First-principles data

| Compound | System | Theory | Remark | Result |
|---|---|---|---|---|
| aqueous cleavage of the Ge-F bond of [GeF5-F]²⁻ by acid hydrolysis with H3O⁺ | 3 further explicit waters, etchant at 1 mol/L, an alternative to the lowest path found, dissociative path | r2SCAN-D4/SMD//B3LYP-D4 | this method missed its lab check; the vibrations don't confirm a saddle | ΔG‡ at 25 °C (maximum rise in G from the reactants or any prior minimum) 74.3 kJ/mol |
| the aqueous cleavage of the Si-F bond of Si(SiH3)3-F (a cluster model of silicon after a halogen's etch) by water | 6 further explicit waters, in pure water, associative path | PBE0-D3(BJ)/SMD//B3LYP-D4 | this method missed its lab check | ΔG‡ at 25 °C (maximum rise in G from the reactants or any prior minimum) 56.9 kJ/mol; lg(k/s⁻¹) per bond from Eyring theory in pure H2O at 25 °C 2.8 |
| wet-etch reaction in which liquid water breaks the Si-Si bond of silicon modeled as a Si(SiH3)2(OH)-SiH3 cluster | pure water, 2 explicit water molecules added, associative alternative to the lowest pathway identified | r2SCAN-D4/SMD//B3LYP-D4 | this method missed its lab check | ΔG‡ at 25 °C (maximum rise in G from the reactants or any prior minimum) 112.2 kJ/mol |
| H2F3⁻ attack on Si(SiH3)3-H (a cluster representing silicon) with Si–H cleavage in water | associative attack at 1 molar etchant, with 3 more water molecules included explicitly | r2SCAN-D4/SMD//B3LYP-D4 | this method missed its lab check | ΔG‡ at 25 °C (maximum rise in G from the reactants or any prior minimum) 73.3 kJ/mol; common logarithm of the transition-state theory (TST) rate per bond per second in 1 molar etchant at 25 °C 0.0 |
| wet-etch step in which aqueous HF2⁻ and NH4⁺ together break the Ge-Si bond of the SiGe model Ge(SiH3)(OH)2-SiH3 | associative reaction path, 1 M etchant as a preformed complex, 3 added explicit waters | ωB97M-V/SMD//B3LYP-D4 | this method missed its lab check; ωB97M-V's barriers for Ge and SiGe are far above those from measured etch rates | ΔG‡ at 25 °C (maximum rise in G from the reactants or any prior minimum) 135.1 kJ/mol; base-10 logarithm of the per-bond Eyring rate in s⁻¹ at 25 °C and a pre-associated etchant concentration of 1 mol L⁻¹ -10.9 |
| aqueous Ge–N bond cleavage by H2O2 (O–O bond intact) in the Ge(OH)3-NH2 cluster model of an oxidized germanium nitride surface | 3 extra explicit H2O, [etchant] = 1 M, associative alternative to the lowest pathway found | ωB97M-V/SMD//B3LYP-D4 | this method missed its lab check | ΔG‡ at 25 °C (maximum rise in G from the reactants or any prior minimum) 54.7 kJ/mol |
| aqueous cleavage of the Si-O bond of Si(OSiH3)2(SiH3)-OSiH3 (a cluster model of silicon's native oxide) by water (helped by H3PO4) | reactants plus 3 explicit H2O, etchant conc. 1 M, direct non-adduct route | ωB97M-V/SMD//B3LYP-D4 | this method missed its lab check | ΔG‡ at 25 °C (maximum rise in G from the reactants or any prior minimum) 96.8 kJ/mol; common logarithm of the transition-state theory (TST) rate per bond per second in 1 molar etchant at 25 °C -4.2; Eyring log(k2/M⁻¹ s⁻¹) per bond at 25 °C and infinite dilution -4.2 |
| the aqueous cleavage of the Si-N bond of Si(NH2)2(OH)-NHSiH3 (a cluster model of silicon nitride) by water (helped by NH4⁺) | 3 further explicit waters, etchant at 1 mol/L, an alternative to the lowest path found, associative path | PBE0-D3(BJ)/SMD//B3LYP-D4 | this method missed its lab check; a structure keeps a stray imaginary mode; ωB97M-V's Si-N barriers are far below those from measured etch rates | ΔG‡ at 25 °C (maximum rise in G from the reactants or any prior minimum) 44.2 kJ/mol |
| the aqueous cleavage of the Si-Si bond of Si(SiH3)(CH3)(OH)-SiH3 (a cluster model of silicon with carbon) by HF | 3 further explicit waters, etchant at 1 mol/L, an alternative to the lowest path found, direct path with no adduct | r2SCAN-D4/SMD//B3LYP-D4 | this method missed its lab check | ΔG‡ at 25 °C (maximum rise in G from the reactants or any prior minimum) 91.9 kJ/mol |
| B–O bond scission by H3PO4(aq) in the BF2-OSi(OH)3 cluster model of borosilicate glass | associative attack at 1 molar etchant, with 3 more water molecules included explicitly | LC-ωPBE-D3(BJ)/SMD//B3LYP-D4 | this method missed its lab check; rough, as its top isn't a saddle | ΔG‡ at 25 °C (maximum rise in G from the reactants or any prior minimum) 80.1 kJ/mol; common logarithm of the transition-state theory (TST) rate per bond per second in 1 molar etchant at 25 °C -1.2 |
| aqueous cleavage of the In-N bond of In(OH)2(H2O)-NHIn(OH)2(H2O) (a cluster model of InN) by H2O2 (keeping its O-O bond) | plus 3 explicit H2O, etchant conc. 1 M, route beginning with attachment of the incoming group to the metal | LC-ωPBE-D3(BJ)/SMD//B3LYP-D4 | this method missed its lab check; the metal has fewer neighbors than in many solids, so may react far more easily than its film; the metal may hold too few waters; ωB97M-V's barriers on metals are below measured ones; forms with a further bridge, which can be much lower, were left out | ΔG‡ at 25 °C (maximum rise in G from the reactants or any prior minimum) 70.8 kJ/mol; common logarithm of the transition-state theory (TST) rate per bond per second in 1 molar etchant at 25 °C 0.4 |
| wet chemical oxidation of the Si-Si bond of Si(SiH3)(OH)F-SiH3 (Si cluster model) with aqueous H2O2 | microsolvated by 3 additional H2O, c(etchant) = 1 mol/L, oxidation in multiple steps | DLPNO-CCSD(T)/CBS//B3LYP-D4 plus ωB97M-V/SMD solvation | this method missed its lab check | ΔG‡ at 25 °C (maximum rise in G from the reactants or any prior minimum) 90.9 kJ/mol; common logarithm of the transition-state theory (TST) rate per bond per second in 1 molar etchant at 25 °C -3.1 |
| the aqueous cleavage of the Si-N bond of Si(NH2)3-NHSiH3 (a cluster model of silicon nitride) by NH2O⁻ | 3 further explicit waters, etchant at 1 mol/L, associative path | ωB97M-V/SMD//B3LYP-D4 | this method missed its lab check; ωB97M-V's Si-N barriers are far below those from measured etch rates | ΔG‡ at 25 °C (maximum rise in G from the reactants or any prior minimum) 60.0 kJ/mol; common logarithm of the transition-state theory (TST) rate per bond per second in 1 molar etchant at 25 °C 2.3; Eyring log(k2/M⁻¹ s⁻¹) per bond at 25 °C and infinite dilution 2.3 |
| Ga-As hydrolysis step in acidic wet etching of GaAs (modeled by the Ga(OH)2(H2O)-AsH2 cluster) with aqueous H3O⁺ | reactants plus 6 explicit H2O, etchant conc. 1 M, hydrolysis route | r2SCAN-D4/SMD//B3LYP-D4 | this method missed its lab check; the metal has fewer neighbors than in many solids, so may react far more easily than its film; the metal may hold too few waters; ωB97M-V's barriers on metals are below measured ones | ΔG‡ at 25 °C (maximum rise in G from the reactants or any prior minimum) 65.3 kJ/mol; common logarithm of the transition-state theory (TST) rate per bond per second in 1 molar etchant at 25 °C 1.4 |
| the aqueous cleavage of the Si-O bond of SiF3-OAs(OH)2 (a cluster model of arsenic-doped oxide) by HF2⁻ | 3 further explicit waters, etchant at 1 mol/L, associative path | PBE0-D3(BJ)/SMD//B3LYP-D4 | this method missed its lab check | ΔG‡ at 25 °C (maximum rise in G from the reactants or any prior minimum) 34.5 kJ/mol; common logarithm of the transition-state theory (TST) rate per bond per second in 1 molar etchant at 25 °C 6.8 |
| hydrolysis in aqueous acid (H3O⁺) of the silicon–nitrogen bond of SiH(NH2)2-NHSiH3 (a cluster representing hydrogen-rich nitride or polysilazane) | associative attack at 1 molar etchant, with 3 more water molecules included explicitly | LC-ωPBE-D3(BJ)/SMD//B3LYP-D4 | this method missed its lab check; probably overstates the barrier, as another protonated group would leave first; another path, with a much lower barrier, may be taken instead; ωB97M-V's Si-N barriers are far below those from measured etch rates | ΔG‡ at 25 °C (maximum rise in G from the reactants or any prior minimum) 53.5 kJ/mol; common logarithm of the transition-state theory (TST) rate per bond per second in 1 molar etchant at 25 °C 3.4 |
| the aqueous cleavage of the Ge-O bond of GeH2(GeH3)-OH (a cluster model of germanium) by HF with H3O⁺ | 3 further explicit waters, etchant at 1 mol/L, its parts already together, associative path | ωB97M-V/SMD//B3LYP-D4 | this method missed its lab check; rough, as its top isn't a saddle | ΔG‡ at 25 °C (maximum rise in G from the reactants or any prior minimum) 14.3 kJ/mol; base-10 logarithm of the per-bond Eyring rate in s⁻¹ at 25 °C and a pre-associated etchant concentration of 1 mol L⁻¹ 10.3 |
| Ge–H bond oxidation in GeH(GeH3)F-H (germanium cluster model) by aqueous peracetic acid (PAA) | microsolvated by 3 additional H2O, c(etchant) = 1 mol/L, oxidation in multiple steps | r2SCAN-D4/SMD//B3LYP-D4 | this method missed its lab check; B3LYP-D4 and ωB97M-V disagree, so the saddle may be misplaced; ωB97M-V's barriers for Ge and SiGe are far above those from measured etch rates | ΔG‡ at 25 °C (maximum rise in G from the reactants or any prior minimum) 65.9 kJ/mol; common logarithm of the transition-state theory (TST) rate per bond per second in 1 molar etchant at 25 °C 1.2 |
| Sn-N cleavage by aqueous OH⁻ etchant on surface-oxidized Sn nitride (surface cluster model Sn(OH)3-NHSn(OH)3) | reactants plus 3 explicit H2O, etchant conc. 1 M, hydrolysis route | ωB97M-V/SMD//B3LYP-D4 | this method missed its lab check; the metal has fewer neighbors than in many solids, so may react far more easily than its film; the metal may hold too few waters; ωB97M-V's barriers on metals are below measured ones; forms with a further bridge, which can be much lower, were left out | ΔG‡ at 25 °C (maximum rise in G from the reactants or any prior minimum) 53.9 kJ/mol; common logarithm of the transition-state theory (TST) rate per bond per second in 1 molar etchant at 25 °C 3.4 |
| aqueous-phase reaction in which the HO2⁻ anion oxidizes the Si-H bond of a SiH2(SiH3)-H cluster used to model silicon | microsolvated by 3 additional H2O, c(etchant) = 1 mol/L, oxidation in multiple steps | PBE0-D3(BJ)/SMD//B3LYP-D4 | this method missed its lab check | ΔG‡ at 25 °C (maximum rise in G from the reactants or any prior minimum) 68.7 kJ/mol; common logarithm of the transition-state theory (TST) rate per bond per second in 1 molar etchant at 25 °C 0.8 |
| the aqueous cleavage of the Si-Si bond of SiH(SiH3)(OH)-SiH3 (a cluster model of silicon) by H3PO4 | 3 further explicit waters, etchant at 1 mol/L, an alternative to the lowest path found, direct path with no adduct | r2SCAN-D4/SMD//B3LYP-D4 | this method missed its lab check | ΔG‡ at 25 °C (maximum rise in G from the reactants or any prior minimum) 106.6 kJ/mol |
| H3O⁺-assisted cleavage of the Sc–O bond by HF in water for the Sc(OH)F(H2O)-OSc(OH)2(H2O) cluster model of Sc2O3 | explicit solvation by 3 extra waters, 1 molar etchant in preassociated form, bond from metal to entering group formed first | LC-ωPBE-D3(BJ)/SMD//B3LYP-D4 | this method missed its lab check; the metal has fewer neighbors than in many solids, so may react far more easily than its film; the metal may hold too few waters; ωB97M-V's barriers on metals are below measured ones; forms with a further bridge, which can be much lower, were left out | ΔG‡ at 25 °C (maximum rise in G from the reactants or any prior minimum) 47.6 kJ/mol; base-10 logarithm of the per-bond Eyring rate in s⁻¹ at 25 °C and a pre-associated etchant concentration of 1 mol L⁻¹ 4.4 |
| aqueous cleavage of the Si-O bond of Si(OH)3-OSO2OH (a cluster model of SiO2 in sulfuric acid) by water (helped by H3PO4) | associative attack at 1 molar etchant, with 3 more water molecules included explicitly | r2SCAN-D4/SMD//B3LYP-D4 | this method missed its lab check | ΔG‡ at 25 °C (maximum rise in G from the reactants or any prior minimum) 42.3 kJ/mol; common logarithm of the transition-state theory (TST) rate per bond per second in 1 molar etchant at 25 °C 5.4 |
| aqueous Si(SiH3)3–Cl + F⁻ reaction (Si–Cl scission, cluster model of Si after halogen etching) | associative attack at 1 molar etchant, with 3 more water molecules included explicitly | PBE0-D3(BJ)/SMD//B3LYP-D4 | this method missed its lab check; rough, as its top isn't a saddle | ΔG‡ at 25 °C (maximum rise in G from the reactants or any prior minimum) 48.8 kJ/mol; common logarithm of the transition-state theory (TST) rate per bond per second in 1 molar etchant at 25 °C 4.3 |
| aqueous-phase scission of the silicon–nitrogen bond in Si(CH3)(NH2)2-NHSiH3 (a molecular model for SiCN) by H3PO4 | associative attack at 1 molar etchant, with 3 more water molecules included explicitly | ωB97M-V/SMD//B3LYP-D4 | this method missed its lab check; probably overstates the barrier, as another protonated group would leave first; ωB97M-V's Si-N barriers are far below those from measured etch rates | ΔG‡ at 25 °C (maximum rise in G from the reactants or any prior minimum) 62.6 kJ/mol; common logarithm of the transition-state theory (TST) rate per bond per second in 1 molar etchant at 25 °C 1.8 |
| OH⁻-mediated W–O bond scission in the WO3 model cluster WO2(OH)-OWO2OH in water | 1 further explicit water, etchant at 1 mol/L, hydrolysis | PBE0-D3(BJ)/SMD//B3LYP-D4 | this method missed its lab check; the metal has fewer neighbors than in many solids, so may react far more easily than its film; the metal may hold too few waters; with so few waters the separated reactants lie too high, so the etchant seems too reactive; ωB97M-V's barriers on metals are below measured ones; forms with a further bridge, which can be much lower, were left out | ΔG‡ at 25 °C (maximum rise in G from the reactants or any prior minimum) 14.7 kJ/mol; common logarithm of the transition-state theory (TST) rate per bond per second in 1 molar etchant at 25 °C 10.2 |
| the aqueous cleavage of the Si-N bond of Si(NH2)3-NHSiH3 (a cluster model of silicon nitride) by water (helped by acetic acid) | 3 further explicit waters, etchant at 1 mol/L, associative path | LC-ωPBE-D3(BJ)/SMD//B3LYP-D4 | this method missed its lab check; ωB97M-V's Si-N barriers are far below those from measured etch rates | ΔG‡ at 25 °C (maximum rise in G from the reactants or any prior minimum) 25.9 kJ/mol; common logarithm of the transition-state theory (TST) rate per bond per second in 1 molar etchant at 25 °C 8.3 |
| the aqueous oxidation of the Si-Si bond of Si(OSiH3)(SiH3)2-SiH3 (a cluster model of silicon under its native oxide) by HO2⁻ | 3 further explicit waters, etchant at 1 mol/L, an alternative to the lowest path found, multistep oxidation | LC-ωPBE-D3(BJ)/SMD//B3LYP-D4 | this method missed its lab check | ΔG‡ at 25 °C (maximum rise in G from the reactants or any prior minimum) 36.0 kJ/mol |
| aqueous cleavage of the Si-O bond of Si(OSi(OH)3)(OH)2-OSi(OH)3 (a cluster model of SiO2) by HF | associative attack at 1 molar etchant, with 3 more water molecules included explicitly | r2SCAN-D4/SMD//B3LYP-D4 | this method missed its lab check | ΔG‡ at 25 °C (maximum rise in G from the reactants or any prior minimum) 45.7 kJ/mol; common logarithm of the transition-state theory (TST) rate per bond per second in 1 molar etchant at 25 °C 4.8 |
| wet chemical oxidation of the Si-Si bond of SiH(OH)2-SiH3 (Si cluster model) with aqueous H2O2 | microsolvated by 3 additional H2O, c(etchant) = 1 mol/L, oxidation in multiple steps | DLPNO-CCSD(T)/CBS//B3LYP-D4 plus ωB97M-V/SMD solvation | this method missed its lab check | ΔG‡ at 25 °C (maximum rise in G from the reactants or any prior minimum) 95.5 kJ/mol; common logarithm of the transition-state theory (TST) rate per bond per second in 1 molar etchant at 25 °C -3.9 |
| B–F hydrolysis of [B(OH)2F-F]⁻ (aq, HF-assisted) | 3 extra explicit H2O, [etchant] = 1 M, dissociative mechanism | PBE0-D3(BJ)/SMD//B3LYP-D4 | this method missed its lab check | ΔG‡ at 25 °C (maximum rise in G from the reactants or any prior minimum) 59.0 kJ/mol; common logarithm of the transition-state theory (TST) rate per bond per second in 1 molar etchant at 25 °C 2.5 |
| H3O⁺-assisted cleavage of the Si–O bond by HF in water for the Si(OH)2F-OSi(OH)3 cluster model of SiO2 | associative reaction path, 1 M etchant as a preformed complex, 3 added explicit waters | DLPNO-CCSD(T)/CBS//B3LYP-D4 plus ωB97M-V/SMD solvation | this method missed its lab check | ΔG‡ at 25 °C (maximum rise in G from the reactants or any prior minimum) 47.9 kJ/mol; base-10 logarithm of the per-bond Eyring rate in s⁻¹ at 25 °C and a pre-associated etchant concentration of 1 mol L⁻¹ 4.4 |